Relaxed structures from a DFT study of these cases:
- Sn on Ga's site with added H near the interface of amorphous SiO2 on β-Ga2O3(-201)
- Sn on Ga's site near the interface of amorphous SiO2 on β-Ga2O3(-201)

They can include metastable forms and reference structures, such as a clean host or a free molecule. Learned potentials proposed many of the starting structures, and made any amorphous part.

A periodic cell (Ga59O156Si33Sn, net moment 1 μB), relaxed in r2SCAN:
249
Lattice="10.5862 0 0 0.3246 10.5813 0 0 0 27.0751" pbc="T T T"
Ga 4.106 6.841 0.3
Ga 8.003 0.593 0.374
Ga 10.273 2.885 0.635
Ga 1.772 4.759 0.678
O 9.796 1.099 0.829
O 3.527 5.162 0.824
O 5.835 7.173 0.888
O 8.06 9.392 0.883
O 8.979 6.533 1.045
O 1.439 3.023 1.107
O 2.08 0.323 1.217
Ga 6.386 8.838 1.315
O 10.771 8.878 1.255
O 6.952 1.641 1.409
O 6.308 4.473 1.45
O 3.043 7.998 1.378
O 4.128 2.377 1.468
O 5.145 10.111 1.515
O 9.084 3.857 1.569
O 0.845 5.972 1.678
Ga 4.571 4.087 2.206
Ga 0.164 0.073 2.275
Ga 5.327 1.21 2.337
Ga 7.455 3.237 2.304
Ga 6.598 6.103 2.317
Ga 9.045 8.451 2.261
Ga 2.487 2.093 2.399
Ga 1.488 7.54 2.425
Ga 3.537 9.604 2.414
Ga 9.707 5.455 2.532
O 7.215 7.99 2.964
O 0.803 1.52 3.307
O 1.718 9.309 3.322
O 9.536 10.046 3.255
O 2.993 3.676 3.391
O 7.967 5.304 3.444
O 5.091 5.676 3.376
O 10.056 7.278 3.409
O 3.501 0.741 3.452
O 5.795 2.872 3.452
O 6.374 0.095 3.633
O 8.543 2.276 3.653
O 0.14 4.378 3.738
O 4.549 8.536 3.672
O 2.327 6.531 3.787
Ga 8.045 0.599 4.161
Ga 10.242 2.675 4.198
Ga 1.858 4.81 4.233
Ga 4.056 6.867 4.254
Ga 6.213 9.034 4.252
Ga 1.55 9.415 5.215
Ga 3.419 0.935 5.294
Ga 5.604 3.077 5.258
Ga 7.787 5.213 5.286
Ga 9.949 7.312 5.277
O 3.222 9.838 5.847
O 5.098 1.407 5.877
O 7.289 3.548 5.878
O 9.466 5.651 5.913
O 1.038 7.767 5.864
O 0.064 0.033 6.003
O 7.897 0.712 6.043
O 6.6 6.405 6.031
O 8.74 8.498 6.002
O 2.265 2.139 6.076
O 10.105 2.804 6.07
O 4.444 4.248 6.073
O 1.69 4.908 6.098
O 3.858 7.024 6.098
O 6.024 9.16 6.078
Ga 9.406 10.037 7.025
Ga 6.104 0.356 7.103
Ga 0.713 1.548 7.08
Ga 8.316 2.441 7.064
Ga 2.908 3.656 7.115
Ga 10.53 4.529 7.094
Ga 5.061 5.778 7.088
Ga 2.099 6.659 7.074
Ga 7.21 7.919 7.097
Ga 4.242 8.8 7.096
O 9.517 1.204 8.079
O 3.288 5.406 8.114
O 0.558 6.064 8.14
O 5.451 7.542 8.077
O 2.707 8.187 8.124
O 7.629 9.681 8.067
O 4.876 10.34 8.133
O 6.795 1.856 8.193
O 1.118 3.305 8.158
O 8.977 3.925 8.176
O 1.715 0.486 8.335
O 6.091 4.711 8.333
O 10.421 8.958 8.263
O 3.925 2.607 8.392
O 8.233 6.83 8.36
Ga 9.961 7.274 8.796
Ga 7.784 5.117 8.869
Ga 1.532 9.386 8.858
Ga 3.393 0.935 8.986
Ga 5.607 3.046 8.979
Ga 9.342 1.365 9.92
Ga 5.187 7.713 9.903
Ga 7.394 9.934 9.902
Ga 0.944 3.433 10.027
Ga 3.123 5.527 9.957
O 6.899 8.211 10.393
O 9.129 10.273 10.424
O 4.81 6.002 10.478
O 0.402 1.787 10.608
O 2.615 3.899 10.638
O 9.844 7.328 10.685
O 4.152 8.958 10.69
O 1.319 9.439 10.704
O 5.948 0.421 10.841
O 3.141 1.163 10.808
O 5.588 3.249 10.849
O 7.657 5.161 10.783
O 2.038 6.789 10.761
O 10.35 4.59 10.961
O 8.304 2.288 11.303
Sn 7.963 7.058 11.597
Ga 10.241 9.229 11.612
Ga 0.551 6.168 11.698
Ga 5.666 4.91 11.814
Ga 2.683 8.392 11.754
Ga 1.49 0.721 11.918
Ga 6.404 1.87 12.024
Ga 3.524 2.807 12.027
Ga 8.78 4.086 12.008
Ga 4.653 10.479 11.97
O 8.667 8.726 12.52
O 10.39 0.178 12.676
O 6.297 6.467 12.653
O 2.933 10.016 12.716
O 4.741 1.603 12.829
O 0.669 7.85 12.847
O 4.172 4.425 12.878
Ga 9.116 1.402 12.954
O 1.923 2.311 12.961
O 1.415 5.156 13.05
O 8.945 5.934 13.037
O 3.62 7.298 13.021
O 6.96 3.702 13.209
O 5.703 9.38 13.193
O 7.463 0.771 13.397
O 9.68 3.096 13.397
Ga 3.081 5.698 13.639
Ga 7.464 9.552 13.628
Ga 5.329 7.668 13.74
Ga 0.84 3.535 13.775
Si 8.405 6.563 14.524
O 7.371 7.834 14.538
Si 0.547 7.883 14.483
Si 6.963 3.861 14.866
O 0.86 9.383 14.953
O 1.656 6.86 15.079
O 9.771 7.233 15.109
O 7.769 5.247 15.242
O 4.8 7.239 15.418
O 5.471 3.959 15.529
O 0.719 4.198 15.485
O 9.225 0.368 15.635
O 7.639 2.549 15.553
O 3.127 5.155 15.686
Si 1.49 5.501 15.984
Si 0.463 10.432 16.11
O 1.105 1.146 16.312
Si 8.078 1.254 16.407
O 3.198 2.778 16.439
Si 4.15 4.076 16.432
Si 4.82 8.033 16.782
O 6.819 0.346 16.891
O 3.876 9.377 16.854
O 6.348 8.479 17.162
Si 2.075 2.006 17.316
O 0.94 5.958 17.404
O 0.498 9.533 17.443
O 8.878 1.698 17.73
O 4.45 4.553 17.956
O 4.208 7.13 17.999
Si 6.721 9.796 18.014
O 2.971 1.053 18.241
O 8.073 4.135 18.176
O 1.254 2.962 18.341
Si 3.779 10.114 18.309
O 9.105 6.431 18.687
Si 4.839 5.897 18.816
O 6.441 6.119 18.79
Si 10.725 6.281 18.776
O 5.334 10.14 18.839
Si 8.412 2.72 18.872
Si 0.974 9.205 18.955
O 7.973 9.537 19.018
Si 7.869 5.461 19.089
O 2.565 9.424 19.16
O 0.708 7.665 19.333
O 7.034 2.2 19.559
Si 0.576 3.451 19.744
O 0.485 5.063 19.761
O 10.537 10.117 19.835
O 9.672 2.828 19.873
O 4.28 5.892 20.332
Si 8.989 9.807 20.265
O 7.865 4.978 20.631
O 8.098 0.467 21.106
Si 6.925 1.558 21.057
O 1.364 3.066 21.075
O 5.484 0.868 21.291
O 9.086 8.562 21.298
O 3.306 10.289 21.712
Si 4.373 5.593 21.941
Si 7.281 4.357 22.017
O 3.534 2.314 22.128
O 7.311 2.739 22.083
Si 4.119 0.828 22.158
O 5.715 4.722 22.168
Si 2.324 3.343 22.34
O 3.009 4.806 22.346
O 0.876 8.796 22.52
Si 9.815 8.666 22.754
Si 2.154 9.784 22.808
O 4.506 6.888 22.905
O 8.26 4.929 23.156
O 1.178 0.594 23.279
O 9.274 10.02 23.481
O 9.313 7.354 23.563
O 4.509 0.549 23.701
O 1.479 3.094 23.725
O 3.053 9.195 24.01
Si 8.264 6.228 24.123
O 6.726 6.647 24.24
Si 0.928 1.717 24.392
Si 5.218 7.197 24.365
O 5.533 8.783 24.598
Si 4.394 9.899 24.634
O 9.936 1.602 24.746
Si 9.001 0.244 24.884
O 8.716 5.798 25.594
O 4.279 6.705 25.567
O 7.682 0.722 25.652
O 1.69 1.409 25.801
O 9.932 9.686 25.886
O 4.089 10.444 26.127
O 0.237 7.218 26.29
O 1.806 9.361 26.321
Si 2.266 0.151 26.665
O 10.716 4.624 26.694
Si 0.373 8.768 26.681
Si 9.792 6.03 26.755

A periodic cell (Ga59O156Si33Sn, charge +1), relaxed in r2SCAN:
249
Lattice="10.5862 0 0 0.3246 10.5813 0 0 0 27.0751" pbc="T T T"
Ga 4.107 6.843 0.3
Ga 8.007 0.602 0.373
Ga 10.276 2.898 0.635
Ga 1.77 4.772 0.687
O 9.794 1.116 0.848
O 3.523 5.175 0.856
O 5.832 7.18 0.904
O 8.063 9.404 0.9
O 1.433 3.042 1.135
O 8.98 6.544 1.057
O 2.079 0.339 1.229
Ga 6.388 8.846 1.307
O 10.774 8.891 1.27
O 6.96 1.645 1.425
O 3.047 8.006 1.389
O 4.129 2.389 1.483
O 6.309 4.485 1.466
O 5.149 10.119 1.526
O 9.089 3.862 1.587
O 0.849 5.978 1.704
Ga 4.57 4.099 2.216
Ga 0.164 0.086 2.279
Ga 5.33 1.221 2.339
Ga 7.457 3.245 2.308
Ga 6.598 6.115 2.329
Ga 9.047 8.462 2.269
Ga 2.487 2.102 2.409
Ga 1.489 7.554 2.427
Ga 3.535 9.617 2.411
Ga 9.709 5.464 2.536
O 7.212 8.004 2.978
O 0.805 1.524 3.329
O 1.719 9.319 3.334
O 9.539 10.056 3.272
O 2.997 3.681 3.416
O 5.097 5.684 3.399
O 10.052 7.29 3.423
O 3.501 0.75 3.463
O 5.798 2.882 3.462
O 7.97 5.321 3.457
O 6.37 0.114 3.653
O 8.54 2.292 3.676
O 4.539 8.552 3.687
O 0.134 4.394 3.762
O 2.321 6.548 3.805
Ga 8.046 0.611 4.163
Ga 10.243 2.686 4.2
Ga 1.857 4.824 4.232
Ga 6.205 9.049 4.248
Ga 4.052 6.88 4.254
Ga 1.554 9.423 5.219
Ga 3.423 0.944 5.299
Ga 5.609 3.085 5.263
Ga 7.793 5.219 5.291
Ga 9.954 7.316 5.282
O 5.1 1.419 5.891
O 7.292 3.558 5.894
O 9.466 5.661 5.933
O 1.037 7.779 5.88
O 3.221 9.851 5.861
O 0.071 0.037 6.023
O 6.61 6.408 6.047
O 8.749 8.501 6.02
O 7.904 0.718 6.053
O 2.272 2.144 6.093
O 10.11 2.81 6.082
O 4.453 4.254 6.088
O 1.695 4.917 6.106
O 3.864 7.032 6.105
O 6.032 9.166 6.08
Ga 9.411 10.043 7.031
Ga 6.11 0.363 7.103
Ga 0.718 1.556 7.087
Ga 8.322 2.448 7.069
Ga 2.914 3.666 7.118
Ga 10.536 4.536 7.097
Ga 5.066 5.788 7.09
Ga 2.105 6.666 7.076
Ga 7.215 7.927 7.099
Ga 4.248 8.807 7.096
O 9.517 1.216 8.095
O 3.293 5.415 8.12
O 0.563 6.07 8.146
O 5.457 7.552 8.082
O 2.713 8.194 8.127
O 7.631 9.689 8.072
O 4.882 10.348 8.136
O 6.801 1.865 8.199
O 1.12 3.316 8.167
O 8.981 3.932 8.187
O 1.717 0.495 8.344
O 6.098 4.722 8.338
O 10.424 8.967 8.274
O 3.929 2.617 8.399
O 8.238 6.841 8.369
Ga 9.967 7.281 8.795
Ga 7.79 5.128 8.864
Ga 1.539 9.393 8.856
Ga 3.398 0.943 8.985
Ga 5.611 3.056 8.974
Ga 9.359 1.358 9.932
Ga 5.196 7.717 9.907
Ga 7.402 9.933 9.904
Ga 0.958 3.441 10.033
Ga 3.133 5.536 9.962
O 6.911 8.209 10.395
O 9.136 10.272 10.424
O 4.821 6.006 10.476
O 0.412 1.797 10.606
O 2.627 3.906 10.636
O 9.849 7.328 10.682
O 4.16 8.963 10.685
O 1.326 9.443 10.7
O 5.958 0.428 10.828
O 3.149 1.169 10.805
O 5.611 3.261 10.841
O 7.677 5.173 10.773
O 2.039 6.795 10.752
O 10.361 4.595 10.958
O 8.32 2.294 11.291
Sn 7.976 7.06 11.594
Ga 10.254 9.231 11.612
Ga 0.562 6.172 11.703
Ga 5.671 4.915 11.816
Ga 2.692 8.394 11.753
Ga 1.501 0.727 11.917
Ga 6.417 1.877 12.009
Ga 3.53 2.817 12.034
Ga 8.788 4.09 12.003
Ga 4.66 10.487 11.965
O 8.677 8.729 12.507
O 6.312 6.474 12.64
O 10.397 0.187 12.665
O 2.943 10.021 12.71
O 4.756 1.612 12.816
O 0.682 7.857 12.839
O 4.178 4.435 12.873
Ga 9.129 1.407 12.976
O 1.929 2.317 12.955
O 1.434 5.157 13.038
O 8.961 5.94 13.022
O 3.635 7.295 13.005
O 6.978 3.708 13.188
O 5.715 9.384 13.175
O 7.472 0.769 13.373
O 9.694 3.103 13.384
Ga 7.473 9.554 13.615
Ga 3.09 5.709 13.662
Ga 5.339 7.674 13.734
Ga 0.853 3.544 13.777
Si 8.42 6.57 14.516
O 7.387 7.844 14.519
Si 0.563 7.892 14.48
Si 6.973 3.865 14.855
O 0.87 9.393 14.943
O 1.671 6.861 15.063
O 9.786 7.239 15.095
O 7.78 5.253 15.22
O 4.813 7.238 15.405
O 7.649 2.548 15.526
O 5.481 3.969 15.507
O 0.725 4.211 15.475
O 9.242 0.388 15.605
O 3.137 5.16 15.67
Si 1.5 5.508 15.985
Si 0.475 10.446 16.103
O 1.12 1.159 16.296
Si 8.093 1.262 16.398
O 3.208 2.789 16.418
Si 4.165 4.082 16.425
Si 4.833 8.034 16.774
O 3.887 9.375 16.84
O 6.841 0.342 16.872
O 6.365 8.481 17.14
Si 2.092 2.013 17.306
O 0.949 5.971 17.397
O 0.5 9.549 17.434
O 8.897 1.712 17.711
O 4.464 4.56 17.945
O 4.223 7.13 17.987
Si 6.738 9.794 18.002
O 2.998 1.06 18.217
O 8.088 4.142 18.169
O 1.275 2.97 18.33
Si 3.792 10.117 18.295
O 9.119 6.435 18.687
Si 4.852 5.902 18.817
O 6.453 6.122 18.786
Si 10.738 6.289 18.779
O 5.349 10.137 18.821
Si 8.431 2.727 18.865
Si 0.981 9.219 18.95
O 7.988 9.538 19.007
Si 7.881 5.465 19.089
O 2.572 9.441 19.145
O 0.721 7.677 19.323
O 7.054 2.199 19.545
Si 0.599 3.455 19.739
O 0.508 5.068 19.754
O 10.54 10.126 19.829
O 9.694 2.832 19.862
O 4.288 5.901 20.329
Si 8.993 9.811 20.264
O 7.878 4.98 20.629
Si 6.924 1.565 21.046
O 8.088 0.463 21.105
O 1.394 3.063 21.063
O 5.472 0.895 21.267
O 9.096 8.568 21.299
O 3.301 10.305 21.721
Si 4.378 5.603 21.941
Si 7.286 4.363 22.015
O 7.313 2.745 22.073
Si 4.127 0.833 22.165
O 3.538 2.317 22.187
O 5.722 4.735 22.163
Si 2.327 3.352 22.349
O 3.013 4.815 22.344
O 0.878 8.807 22.532
Si 9.817 8.672 22.758
Si 2.156 9.795 22.82
O 4.507 6.894 22.916
O 8.261 4.935 23.158
O 1.181 0.6 23.307
O 9.273 10.024 23.49
O 9.312 7.363 23.569
O 4.558 0.518 23.69
O 1.459 3.113 23.724
O 3.059 9.204 24.02
Si 8.263 6.234 24.122
O 6.725 6.649 24.251
Si 0.915 1.738 24.399
Si 5.214 7.189 24.38
Si 4.401 9.903 24.646
O 5.52 8.768 24.667
O 9.923 1.617 24.753
Si 8.995 0.255 24.886
O 8.717 5.807 25.599
O 4.273 6.672 25.577
O 7.675 0.729 25.66
O 1.663 1.442 25.825
O 9.927 9.705 25.905
O 4.081 10.486 26.125
O 0.24 7.232 26.309
O 1.807 9.382 26.335
Si 2.259 0.18 26.667
O 10.716 4.637 26.711
Si 0.374 8.785 26.688
Si 9.788 6.045 26.757

A periodic cell (Ga59O156Si33Sn, charge +1), relaxed in HSE06:
249
Lattice="10.5862 0 0 0.3246 10.5813 0 0 0 27.0751" pbc="T T T"
Ga 4.104 6.838 0.298
Ga 7.996 0.603 0.363
Ga 10.261 2.906 0.648
Ga 1.753 4.775 0.687
O 9.775 1.127 0.846
O 3.504 5.178 0.849
O 5.818 7.184 0.916
O 8.048 9.411 0.905
O 1.421 3.043 1.124
O 8.972 6.547 1.056
O 2.068 0.334 1.218
Ga 6.379 8.847 1.312
O 10.762 8.895 1.27
O 6.946 1.645 1.414
O 3.041 8.005 1.386
O 4.116 2.391 1.487
O 6.292 4.487 1.475
O 5.141 10.117 1.536
O 9.073 3.869 1.595
O 0.834 5.983 1.702
Ga 4.554 4.1 2.213
Ga 0.147 0.091 2.272
Ga 5.319 1.224 2.33
Ga 7.439 3.241 2.296
Ga 6.578 6.116 2.337
Ga 9.033 8.472 2.275
Ga 2.473 2.106 2.403
Ga 1.485 7.557 2.418
Ga 3.521 9.62 2.406
Ga 9.69 5.474 2.536
O 7.195 8.018 2.978
O 0.783 1.534 3.311
O 1.704 9.319 3.33
O 9.524 10.066 3.266
O 2.975 3.69 3.401
O 5.075 5.69 3.395
O 10.03 7.296 3.423
O 3.476 0.753 3.46
O 5.785 2.881 3.459
O 7.954 5.341 3.459
O 6.358 0.121 3.651
O 8.525 2.293 3.669
O 4.523 8.556 3.686
O 10.707 4.397 3.756
O 2.308 6.55 3.799
Ga 8.031 0.616 4.159
Ga 10.226 2.692 4.191
Ga 1.84 4.829 4.226
Ga 6.184 9.062 4.242
Ga 4.035 6.886 4.25
Ga 1.547 9.416 5.216
Ga 3.414 0.938 5.296
Ga 5.603 3.076 5.26
Ga 7.785 5.216 5.29
Ga 9.944 7.313 5.28
O 5.091 1.411 5.882
O 7.284 3.553 5.882
O 9.459 5.656 5.921
O 1.028 7.774 5.869
O 3.213 9.846 5.854
O 0.068 0.026 6.028
O 7.9 0.712 6.048
O 8.746 8.493 6.029
O 2.269 2.134 6.101
O 10.104 2.802 6.074
O 4.451 4.242 6.094
O 1.689 4.91 6.1
O 6.605 6.398 6.057
O 3.857 7.024 6.101
O 6.025 9.16 6.074
Ga 9.403 10.038 7.026
Ga 6.097 0.36 7.103
Ga 0.708 1.552 7.08
Ga 8.312 2.445 7.062
Ga 2.905 3.662 7.113
Ga 10.527 4.532 7.09
Ga 5.057 5.783 7.084
Ga 2.095 6.662 7.07
Ga 7.205 7.924 7.094
Ga 4.237 8.804 7.094
O 9.503 1.216 8.093
O 3.28 5.411 8.116
O 0.548 6.073 8.129
O 5.444 7.552 8.078
O 2.697 8.195 8.112
O 7.615 9.688 8.07
O 4.863 10.351 8.122
O 6.783 1.868 8.178
O 1.107 3.315 8.163
O 8.966 3.936 8.166
O 1.703 0.491 8.343
O 6.089 4.721 8.337
O 10.413 8.962 8.273
O 3.92 2.616 8.4
O 8.231 6.837 8.362
Ga 9.956 7.278 8.79
Ga 7.781 5.127 8.854
Ga 1.527 9.388 8.851
Ga 3.382 0.943 8.975
Ga 5.603 3.055 8.965
Ga 9.361 1.337 9.929
Ga 5.2 7.699 9.904
Ga 7.404 9.911 9.905
Ga 0.953 3.428 10.028
Ga 3.129 5.521 9.958
O 6.914 8.186 10.388
O 9.134 10.257 10.418
O 4.814 5.992 10.47
O 0.41 1.785 10.598
O 2.621 3.893 10.629
O 9.841 7.306 10.679
O 4.166 8.94 10.688
O 1.32 9.415 10.695
O 5.963 0.405 10.83
O 3.142 1.154 10.797
O 5.627 3.252 10.83
O 7.685 5.167 10.764
O 2.042 6.775 10.761
O 10.363 4.58 10.96
O 8.321 2.278 11.283
Sn 7.973 7.043 11.592
Ga 10.252 9.214 11.611
Ga 0.557 6.161 11.699
Ga 2.696 8.378 11.746
Ga 5.663 4.901 11.811
Ga 1.496 0.715 11.914
Ga 6.412 1.863 11.998
Ga 3.516 2.801 12.032
Ga 8.784 4.077 11.99
Ga 4.656 10.472 11.956
O 8.664 8.714 12.488
O 10.389 0.178 12.648
O 6.304 6.464 12.626
O 2.938 10.008 12.693
O 4.749 1.6 12.794
O 0.661 7.841 12.842
O 1.918 2.307 12.947
O 4.167 4.421 12.857
Ga 9.12 1.397 12.959
O 1.425 5.146 13.038
O 8.944 5.926 13.017
O 3.628 7.28 13.013
O 6.97 3.691 13.186
O 5.705 9.368 13.17
O 7.472 0.751 13.361
O 9.688 3.089 13.368
Ga 7.462 9.539 13.593
Ga 3.082 5.691 13.652
Ga 5.333 7.661 13.734
Ga 0.841 3.533 13.768
Si 8.405 6.554 14.506
O 7.382 7.831 14.502
Si 0.543 7.875 14.48
Si 6.963 3.85 14.849
O 0.84 9.376 14.947
O 1.651 6.848 15.063
O 9.768 7.218 15.089
O 7.765 5.239 15.21
O 4.821 7.24 15.411
O 7.634 2.535 15.527
O 5.47 3.957 15.499
O 0.728 4.194 15.466
O 9.242 0.393 15.624
O 3.13 5.153 15.66
Si 1.491 5.494 15.976
Si 0.469 10.435 16.11
O 1.129 1.136 16.303
Si 8.088 1.262 16.41
O 3.202 2.793 16.429
Si 4.162 4.082 16.423
Si 4.846 8.028 16.781
O 3.895 9.362 16.844
O 6.844 0.338 16.89
O 6.374 8.479 17.142
Si 2.099 1.996 17.309
O 0.938 5.946 17.388
O 0.496 9.539 17.436
O 8.884 1.722 17.719
O 4.476 4.567 17.934
O 4.243 7.129 17.999
Si 6.738 9.787 18.012
O 3.02 1.05 18.205
O 8.077 4.137 18.192
O 1.278 2.937 18.341
Si 3.796 10.104 18.295
O 9.129 6.415 18.712
Si 4.862 5.896 18.823
O 6.461 6.117 18.814
Si 10.747 6.269 18.777
O 5.348 10.119 18.827
Si 8.426 2.725 18.882
Si 0.978 9.204 18.946
O 7.979 9.527 19.022
Si 7.886 5.456 19.115
O 2.566 9.445 19.139
O 0.737 7.658 19.307
O 7.058 2.191 19.57
Si 0.605 3.44 19.74
O 0.531 5.051 19.746
O 10.532 10.097 19.828
O 9.698 2.83 19.864
O 4.293 5.879 20.331
Si 8.989 9.794 20.272
O 7.882 4.964 20.65
O 8.093 0.448 21.114
Si 6.93 1.549 21.064
O 1.391 3.052 21.067
O 5.481 0.875 21.286
O 9.094 8.554 21.306
O 3.31 10.279 21.726
Si 4.382 5.581 21.942
Si 7.286 4.344 22.03
O 7.314 2.728 22.091
Si 4.127 0.814 22.168
O 3.533 2.294 22.171
O 5.724 4.716 22.168
Si 2.331 3.333 22.345
O 3.021 4.792 22.343
O 0.878 8.793 22.532
Si 9.82 8.652 22.76
Si 2.157 9.778 22.816
O 4.509 6.87 22.916
O 8.256 4.916 23.176
O 1.186 0.587 23.291
O 9.276 9.996 23.499
O 9.319 7.339 23.563
O 4.54 0.512 23.698
O 1.466 3.094 23.72
O 3.05 9.19 24.022
Si 8.264 6.224 24.124
O 6.731 6.652 24.242
Si 0.919 1.718 24.386
Si 5.216 7.178 24.374
O 5.512 8.759 24.65
Si 4.391 9.889 24.643
O 9.928 1.597 24.735
Si 8.994 0.245 24.881
O 7.679 0.732 25.649
O 8.708 5.81 25.605
O 4.288 6.667 25.577
O 1.665 1.42 25.808
O 9.915 9.709 25.918
O 4.071 10.461 26.125
O 0.224 7.234 26.312
O 1.792 9.373 26.334
Si 2.25 0.165 26.661
O 10.699 4.641 26.719
Si 0.36 8.784 26.693
Si 9.777 6.047 26.764
